{"formula": "CoFeGe2La", "sg": "I-4m2", "xc": "r2SCAN", "energy of formation [eV per atom]": -0.48}
{"formula": "Ce2Na3PuTe6", "sg": "C2/m", "xc": "r2SCAN+rVV10", "energy of formation [eV per atom]": -1.49}
{"formula": "C15La12Mn5", "sg": "P-62m", "xc": "r2SCAN", "energy of formation [eV per atom]": -0.30}
{"formula": "AuMgSr", "sg": "Pnma", "xc": "r2SCAN", "energy of formation [eV per atom]": -0.63}
{"formula": "ordered NbSe1.5S0.5", "sg": "P3m1", "xc": "r2SCAN+rVV10", "energy of formation [eV per atom]": -1.06}
{"formula": "As2Br2Cs5", "sg": "Cmce", "xc": "r2SCAN+rVV10", "energy of formation [eV per atom]": -1.22}
{"formula": "C13H16O2", "sg": "P21", "xc": "r2SCAN+rVV10", "energy of formation [eV per atom]": -0.18}
{"formula": "Ba2LaO6Os", "sg": "Fm-3m", "xc": "r2SCAN", "energy of formation [eV per atom]": -2.67}
{"formula": "Ca2LaCBi", "sg": "P4/mmm", "xc": "r2SCAN+rVV10", "energy of formation [eV per atom]": -0.65}
{"formula": "MoNbW2", "sg": "Immm", "xc": "r2SCAN", "energy of formation [eV per atom]": -0.08}
{"formula": "CaO4Rh3", "sg": "Pm-3n", "xc": "r2SCAN", "energy of formation [eV per atom]": -1.42}
{"formula": "C17H18N2S2", "sg": "P-1", "xc": "r2SCAN+rVV10", "energy of formation [eV per atom]": -0.04}
{"formula": "Ba8In2Rh", "sg": "C2/m", "xc": "r2SCAN", "energy of formation [eV per atom]": -0.28}
{"formula": "Mn2PuSe4", "sg": "Cmcm", "xc": "r2SCAN", "energy of formation [eV per atom]": -1.22}
{"formula": "CrN6Ti5", "sg": "C2/m", "xc": "r2SCAN", "energy of formation [eV per atom]": -1.74}
{"formula": "Ge2IrY5", "sg": "Pnma", "xc": "r2SCAN", "energy of formation [eV per atom]": -0.89}